Calculated properties

With DFT (PBEsol), we obtain for a substitutional W impurity at the vanadium site (site 2 of 4) in V4Ta3HfC8 (Pm) (1/8 substitution) a ΔE_sub of 1.0 eV.

Calculations on a (11-20)-oriented Sc3C surface (R-3m) (4.9 Å thick) with DFT (r2SCAN) yield a surface energy of 1.6 J/m^2.

With hybrid DFT (HSE06), we obtain for a (110)-oriented SnGe2 surface (Imma) (9.9-Å-thick slab passivated with hydrogen) a CBM depth below vacuum of 3.3 eV.

Calculations on a (001)-oriented FeYF6 surface (Fm-3m) (4.1 Å thick) with DFT (r2SCAN) yield a maximum spin magnetic moment on a single atom of 4.052 μ_B.

With MGGAC, we obtain for a (100)-oriented SnIn2Ag8 surface (C2/m) (14.3 Å thick) (remark: doubtful) a D(E) averaged from about 0.2 eV below to about 0.2 eV above EF of 0.350 states/eV per atom.

Calculations on Ti2CoCu2 (I4/mmm) with DFT (r2SCAN) yield a V/N of 13 Å³ per atom.

Calculations on Bi2Sb4Se4Te5 (Cm) with PBEsol+D3(BJ) yield a theoretical minimum direct band gap of 0.154 eV.

With DFT (PBEsol), we obtain for NbZr2ScC4 (Imma) a V/N of 12 Å³ per atom.

With DFT (PBEsol), we obtain for Ga7InAsP7 (Pm) (dopant pair: middle) a theoretical largest Eg near the Fermi energy of 1.185 eV and a theoretical HOMO-LUMO gap of 1.185 eV.

With hybrid DFT (HSE06), we obtain for AlBN2 (Pc) a minimum nearest-neighbour distance of 1.455 angstrom.

With vdW-DF-cx, we obtain for Pt2Al3 (P-3m1) a D(E) averaged from about 0.2 eV below to about 0.2 eV above EF of 0.173 states/eV per atom.

With DFT-LDA, we obtain for a neutral Ga antisite on the P site in Al2Ga4PAs5 (R3) (48 atoms per supercell) (remark: doubtful) a net magnetic moment of the simulation cell (spin only) of 0.000 μ_B.

Calculations on a (010)-oriented Au2SrSiSe4 surface (I222) (11.6 Å thick) with HISS yield a CBM depth below vacuum of 3.6 eV.

With vdW-DF, we obtain for Zn3BaP3 (Pm-3n) a D(E) averaged from about 0.4 eV below to about 0.4 eV above EF of 0.180 states/eV per atom.

Calculations on Ca6NiAs2 (P-62m) with PET-OMat-S (machine-learned potential) (remark: without LO-TO splitting) yield a highest-frequency Γ mode without LO–TO splitting of 233 cm⁻¹.

With hybrid DFT (HSE06), we obtain for Ca3PtZn3 (P-1) a D(E) averaged from about 0.4 eV below to about 0.4 eV above EF of 0.487 states/eV per atom.

With HSE12, we obtain for a (100)-oriented MnMg2Se3 surface (Imm2) (4.2 Å thick) (remark: not the ground state) a maximum spin magnetic moment on a single atom of 4.535 μ_B.

With DFT (PBEsol), we obtain for a (010)-oriented Al5Ir6Zr surface (Cmmm) (18.8 Å thick) a surface energy of 2.4 J/m^2.

With DFT (r2SCAN), we obtain for TiCdBaSe4 (P21/m) a formation energy of -1.4 eV per atom.

Calculations on a (110)-oriented CoIrHfSc surface (F-43m) (9.0 Å thick) with DFT (PBEsol) yield a surface energy of 1.9 J/m^2.

With PBEsol+SOC, we obtain for a neutral B vacancy defect in magnesium boronitride (Mg3BN3) (P4/mmm) (56 atoms per supercell) (remark: doubtful: the moment doesn't fit the electron count, so bands are partly filled on this k-mesh) a net magnetic moment of the simulation cell (spin only) of 1.657 μ_B, a maximum spin magnetic moment on a single atom of 0.289 μ_B and a maximum magnitude of the site-projected orbital moment of 0.000 μ_B.

Calculations on Pb2SrO2Cl2 (C2/m) with rVV10 yield a me* of 0.56 mₑ.

With DFT (r2SCAN), we obtain for a neutral W-on-Rh antisite in WIr2Rh (Amm2) (32-atom cell) a D(E) averaged from about 0.4 eV below to about 0.4 eV above EF of 0.556 states/eV per atom.

Calculations on a (100)-oriented film of PdTi (about 11 Å thick, with nickel in place of the outermost palladium) with DFT-LDA yield an electron work function of 4.3 eV.